First-principles data

Task: estimate the r²SCAN+rVV10//rev-vdW-DF2 result for the reaction Cu(dmap)* + H* → Cu* + Hdmap* on Al/Cu-terminated θ-CuAl2(101) (Hdmap: 1-dimethylamino-2-propanol, dmap: 1-dimethylamino-2-propoxide) (remark: this method puts whole depositions too far uphill).
Answer: surface reaction energy ΔE, each adsorbate in its own cell 1.02 eV

Task: estimate the r²SCAN+rVV10//rev-vdW-DF2 result for the elementary step *SiHF₃ → *SiHF₂ + *F on tetragonal-phase MoSi₂(110) with mixed Mo/Si termination (remark: not checked against measurements).
Answer: surface reaction energy ΔE, each adsorbate in its own cell 0.58 eV

Q: What does rev-vdW-DF2//r²SCAN+rVV10 give for the reaction OH* + tBuOH → OtBu* + H2O (surface group's replacement) on hydroxylated rutile SnO₂(110) with terminal OH at 4.7 nm⁻² and bridging OH at 4.7 nm⁻² (1.29 nm² simulation cell) (remark: not checked against measurements; sensitive to the slab's thickness)?
A: The E_rxn (separated products vs. separated reactants) is 0.11 eV.

Q: What does r²SCAN+rVV10//rev-vdW-DF2 give for the reaction Al(N(CH3)2)3* → Al(N(CH3)2)2* + N(CH3)2* on Al/Cu-terminated η2-CuAl(001) (axes b < c < a) (remark: this method puts whole depositions too far uphill)?
A: The surface reaction energy ΔE, each adsorbate in its own cell is -0.21 eV.

Task: estimate the rev-vdW-DF2 result for CHCHCCHC(ads) → CHCHCCH(ads) + C(ads) on Al-terminated NiAl(100) (remark: not checked against measurements).
Answer: surface reaction energy ΔE, each adsorbate in its own cell -0.45 eV

Q: What does rev-vdW-DF2 give for the decomposition of surface-bound RhH(CO)₄ to surface-bound Rh(CO)₄ and hydrogen adatom on Rh(111) (remark: this method puts whole depositions too far uphill; a bond is so stretched that an adsorbate may be little more than its pieces; a ligand is bound by another atom than usual)?
A: The surface reaction energy ΔE, each adsorbate in its own cell is -0.87 eV.

Q: What does rev-vdW-DF2 give for the reaction Ir(chd)* + O* → Ir* + cyclo[CH(O)CHCH2CH2CHCH]* on Ir(100) (chd: 1,3-cyclohexadiene) (remark: this method puts whole depositions too far uphill)?
A: The surface reaction energy ΔE, each adsorbate in its own cell is 0.33 eV.

Q: What does r²SCAN+rVV10//rev-vdW-DF2 give for the reaction Ti(N(CH3)2)2Cl2* + SiCl3* → Ti(N(CH3)2)2Cl* + SiCl4* on Si/Ti-terminated C54-TiSi2(131) (axes a < b < c) (remark: this method puts whole depositions too far uphill)?
A: The surface reaction energy ΔE, each adsorbate in its own cell is 1.50 eV.

Task: estimate the r²SCAN+rVV10//rev-vdW-DF2 result for the reaction HI* → H* + I* on Ru(0001) precovered with 1.3 dmbd per nm² (1.59 nm² cell, dmbd: 2,3-dimethylbutadiene) (remark: not checked against measurements).
Answer: surface reaction energy ΔE, each adsorbate in its own cell -2.53 eV

Task: estimate the r²SCAN+rVV10 result for the etch step *RuCl3 + *Cl → RuCl4(g) (the Ru is an adatom, and takes Cl from the terrace) on RuAl(110) with a terrace Cl coverage of 1.0 nm⁻² (in-plane supercell area: 1.00 nm2) (remark: not checked against measurements; r2SCAN+rVV10's magnetism here may be an artefact).
Answer: reaction energy to the adsorbed product in its lowest form found -0.40 eV

Q: What does optB88-vdW//rev-vdW-DF2 give for CH₃CH₂CH₂* → CH₃CH₂CH* + H* on the Al-terminated Ni₂Al₃(101̄1) surface (remark: not checked against measurements)?
A: The surface reaction energy ΔE, each adsorbate in its own cell is -0.06 eV.

Q: What does r²SCAN+rVV10//rev-vdW-DF2 give for the dissociation of adsorbed HCOOH to adsorbed HCO and OH on the Mo(110) surface with PF₃ preadsorbed at a coverage of 3.6 nm⁻² (periodic surface cell of 1.12 square nanometres) (remark: not checked against measurements)?
A: The surface reaction energy ΔE, each adsorbate in its own cell is -1.55 eV.